Simulation summary

Q: What does GGA-PBEsol give for Zr₂TaC₃ (P-3m1)?
A: The lattice constant a is 3.239 Å, the c-axis length is 7.964 Å, the mass density is 9.168 g/cm3 and the mean nearest-neighbor separation is 2.274 Å.

Task: estimate the HSE result for MgCd₃O₄ (P-43m).
Answer: lattice constant a 4.940 Å, mass density 5.863 g/cm3, mean nearest-neighbor separation 2.065 Å, shortest O–X distance (X in the first shell) 1.987 Å and distance from O to its farthest first-shell neighbor 2.194 Å

Q: What does r²SCAN give for Tl6WO12 (R-3)?
A: The lattice constant a is 9.770 Å, the c-axis length is 9.399 Å, the mass density is 10.27 g/cm3 and the mean nearest-neighbor separation is 2.052 Å.

Task: estimate the r²SCAN result for Rb₂CaThS₄ (P2/m).
Answer: lattice constant a 7.219 Å, b-axis lattice constant 4.233 Å, c-axis length 8.028 Å, mass density 4.058 g/cm3, mean nearest-neighbor separation 2.942 Å and lattice angle β of the conventional cell 107.6 degrees

Task: estimate the r²SCAN result for SbNO (Cc) (remark: doubtful: two programs disagree under PBEsol).
Answer: lattice constant a 7.846 Å

Task: estimate the r²SCAN result for lead(II) oxide (PbO) (Imm2) (-0.8% biaxial strain in the (001) plane).
Answer: lattice constant a 3.543 Å, b-axis lattice constant 13.76 Å, c-axis length 4.903 Å, mass density 9.304 g/cm3, mean nearest-neighbor separation 2.267 Å and shortest Pb–X distance (X in the first shell) 2.235 Å
In the lab, unstrained PbO (phase not stated) shows a density of 9.6 g/cm³.

Q: What does r²SCAN give for Fe₃Pt₂Pd (P4/mmm)?
A: The lattice constant a is 2.728 Å, the c-axis length is 11.17 Å, the mass density is 13.27 g/cm3, the mean nearest-neighbor separation is 2.677 Å and the mean interatomic distance between palladium and its 12 nearest neighbouring atoms is 2.697 Å.

Q: What does HSE give for Cu₂ZnSiS₂Se₂ (Fmm2) (at 6 GPa)?
A: The lattice constant a is 7.385 Å, the b-axis lattice constant is 7.538 Å, the c-axis length is 10.63 Å, the mass density is 4.967 g/cm3, the mean nearest-neighbor separation is 2.213 Å and the shortest Si–X distance (X in the first shell) is 2.131 Å.

Q: What does r²SCAN give for TaNbCN (Pmn21)?
A: The lattice constant a is 3.023 Å, the b-axis lattice constant is 5.488 Å, the c-axis length is 5.239 Å, the mass density is 11.46 g/cm3 and the mean nearest-neighbor separation is 2.197 Å.

Task: estimate the r²SCAN result for GaB₂NAs₂ (P3m1).
Answer: lattice constant a 3.330 Å, c-axis length 8.206 Å, mass density 5.379 g/cm3 and mean nearest-neighbor separation 1.887 Å

Q: What does r²SCAN give for Cd₂Zn₂S₃Te (R3m) (-2% biaxial strain in the (0001) plane)?
A: The lattice constant a is 3.994 Å, the c-axis length is 41.41 Å, the mass density is 5.045 g/cm3, the mean nearest-neighbor separation is 2.432 Å, the shortest S–X distance (X in the first shell) is 2.319 Å and the distance from S to its farthest first-shell neighbor is 2.512 Å.

Q: What does r²SCAN give for La₃Te₂S (P-3m1)?
A: The lattice constant a is 4.403 Å, the c-axis length is 11.13 Å, the mass density is 6.255 g/cm3, the mean nearest-neighbor separation is 3.100 Å, the shortest Te–X distance (X in the first shell) is 3.230 Å and the distance from Te to its farthest first-shell neighbor is 3.257 Å.